Calculated properties

## Y4ScAg3 in Pmmm
r2SCAN results
m(Sc): 0.14 Bohr magnetons

## CrTiO4 in P2_1/c
r2SCAN+U results
m(Cr): 1.83 Bohr magnetons
m(Ti): 0.04 Bohr magnetons

## Li2PbUCl8 in P-1
r2SCAN+U results
m(U): 1.87 Bohr magnetons

## Na3TcBr8 in C222
r2SCAN+rVV10 results
m(Tc): 2.12 Bohr magnetons

## Ti3FeRh2 in Cmmm
r2SCAN results
m(Fe): 1.90 Bohr magnetons
m(Rh): 0.21 Bohr magnetons

## Rb3KZn2F9 in P-3m1
r2SCAN results
m(Zn): 0.16 Bohr magnetons

## Na2AgPdF6 in P1
r2SCAN results
m(Pd): 0.65 Bohr magnetons

## CuMg30CrO32 in P4/mmm
r2SCAN+U results
m(Cu): -0.03 Bohr magnetons
m(Cr): 2.45 Bohr magnetons

## C10H6Br2Cl2CuI2N2 in C2/c
r2SCAN+rVV10 results
m(Cu): 0.59 Bohr magnetons
m(N): 0.05 Bohr magnetons
m(Cl): 0.08 Bohr magnetons

## MnNiPdAl in I-4m2
r2SCAN results
m(Mn): 3.85 Bohr magnetons
m(Ni): 0.61 Bohr magnetons
m(Pd): 0.24 Bohr magnetons
m(Al): -0.05 Bohr magnetons

## La6AuIn5 in Immm
r2SCAN results
m(Au): 0.05 Bohr magnetons

## La2ScVS6 in P2_1/c
r2SCAN results
m(V): 1.71 Bohr magnetons